At the r2SCAN level, Fe<sub>7</sub>N<sub>2</sub>Pt(001) (space group P4/mmm) (slab: large) shows an adsorption energy of O by r2SCAN of -0.185 eV. At the r2SCAN level, Fe<sub>4</sub>Si<sub>7</sub>Ta<sub>4</sub>(100) (space group I4/mmm) shows an adsorption energy of O by r2SCAN of -1.953 eV. At the r2SCAN level, half-Heusler CoSbTi (slab: large) (remark: −1.34 eV on another face) shows an adsorption energy of O by r2SCAN of -1.81 eV. According to r2SCAN, L10 CoPt(101) (space group P4/mmm) has an adsorption energy of O by r2SCAN of 0.11 eV, an adsorption energy of C by r2SCAN of 2.42 eV and an adsorption energy of C less that of O by r2SCAN of 2.307 eV.